Calculated properties

With r²SCAN, we obtain for AlCuPt<sub>2</sub>Sr [I-4m2] an electronic DOS at the Fermi energy of 0.42 per eV per atom.

Calculations on BiMg<sub>6</sub>Pd<sub>2</sub> [Immm] with r²SCAN yield an electronic DOS at the Fermi energy of 0.36 per eV per atom.

With r²SCAN, we obtain for Ir<sub>2</sub>NiZn [Cm] an electronic DOS at the Fermi energy of 0.62 per eV per atom.

With r²SCAN, we obtain for CrRe<sub>3</sub>Sc<sub>2</sub> [R-3m] an electronic DOS at the Fermi energy of 0.48 per eV per atom.